DFT results

DFT (r2SCAN) predicts that Rb2CuV2O12P2 (space group P21/c) (remark: without LO-TO splitting) has a top zone-centre optical mode of 1141 1/cm.
DFT (r2SCAN) gives ZnAg7F12 (space group R-3) (remark: without LO-TO splitting) a top zone-centre optical mode of 400 1/cm.
DFT (r2SCAN) predicts that kagome iron monostannide (remark: without LO-TO splitting) has a top zone-centre optical mode of 264 1/cm.
r2SCAN+rVV10 predicts that HfBa2Se4 (space group I4/mmm) (remark: without LO-TO splitting) has a top zone-centre optical mode of 242 1/cm.